First-principles data

At the PBEsol level, tetragonal Al4Co3FeMn4 (I4mm, tetragonal) shows an incompressibility of 202 GPa.

According to PET-MAD-S 1.6 (machine-learned potential), trigonal Ga2V8C3N3 (P-3m1, trigonal) has an incompressibility of 195 GPa.